{"compound": "La2Pt3ZnP4", "space_group": "P-4m2", "method": "DFT-r2SCAN", "n(La 5d) per atom summed over filled states": 2.3, "centroid of the occupied La 5d PDOS (EF = 0) [eV]": -3.63, "n(La 4f) per atom summed over filled states": 0.2, "centroid of the occupied La 4f PDOS (EF = 0) [eV]": -2.20, "n(Pt 5d) per atom summed over filled states": 8.8, "centroid of the occupied Pt 5d PDOS (EF = 0) [eV]": -4.48}
{"compound": "chromium(IV) fluoride (CrF4)", "space_group": "I41md", "method": "r²SCAN+U", "average volume of chromium atoms by Bader partitioning [Å^3]": 6.5, "average volume of fluorine atoms by Bader partitioning [Å^3]": 13.3}
{"compound": "TaPt8Al2", "space_group": "C2/m", "method": "DFT-r2SCAN", "average volume of tantalum atoms by Bader partitioning [Å^3]": 11.7, "average volume of platinum atoms by Bader partitioning [Å^3]": 18.2, "average volume of aluminum atoms by Bader partitioning [Å^3]": 4.8}
{"compound": "Sr8AsN4", "space_group": "C2/m", "method": "r²SCAN+rVV10", "average Sr Bader charge [e]": 1.29, "average As Bader charge [e]": -2.29, "average N Bader charge [e]": -2.01}
{"compound": "Zr2Rh2Zn", "space_group": "Immm", "method": "DFT-r2SCAN", "reflectivity at 450 nm [%]": 47, "reflectivity at 550 nm [%]": 46, "reflectivity at 633 nm [%]": 51, "reflectivity at 650 nm [%]": 51}
{"compound": "C32H36N2O4S2", "space_group": "P-1", "method": "r²SCAN+rVV10", "formation energy [eV atom⁻¹]": -0.16}
{"compound": "Rb2Pu2O5", "space_group": "P4/mmm", "method": "DFT-r2SCAN", "electron band mass [m0]": 5.70}
{"compound": "BaRuIn3", "space_group": "Pm-3m", "method": "DFT-r2SCAN", "volume-normalised absorption cross-section of a small spherical particle in water over 400–700 nm [μm²/μm³]": 11, "volume-normalised absorption cross-section of a small spherical particle in water over 700–1350 nm [μm²/μm³]": 3.6}
{"compound": "Mg14NiCrO16", "space_group": "P4/mmm", "method": "r²SCAN+U", "Mg–O nearest-neighbor distance [Å]": 2.05, "Cr–O nearest-neighbor distance [Å]": 2.08, "Ni–O nearest-neighbor distance [Å]": 2.13}
{"compound": "C26H46O4", "space_group": "P-1", "method": "r²SCAN+rVV10", "ratio of bulk modulus to shear modulus": 2.12, "longitudinal wave speed cL [km s⁻¹]": 4.40, "vt [km s⁻¹]": 2.37, "Debye sound velocity vD [km s⁻¹]": 2.64, "T_Debye [K]": 398, "κph,min [W m-1 K-1]": 1.3}
{"compound": "barium pentatitanate (BaTi5O11)", "space_group": "P21/c", "method": "DFT-r2SCAN", "effective electron mass at 22° to the c direction [m0]": 2.2, "me* along b [m0]": 3.2, "electron mass in a direction 22° away from the perpendicular to the b–c plane [m0]": 6.2}
{"compound": "Ag2Al7", "space_group": "P-31m", "method": "DFT-r2SCAN", "remark": "metallic, and in good metals electrons carry most of the heat", "carrier thermal conductivity at 300 K according to the Wiedemann–Franz law [W m-1 K-1]": 110, "ratio of bulk modulus to shear modulus": 2.54, "longitudinal wave speed cL [km s⁻¹]": 5.65, "vt [km s⁻¹]": 2.87, "Debye sound velocity vD [km s⁻¹]": 3.22, "T_Debye [K]": 378, "κph,min [W m-1 K-1]": 0.99}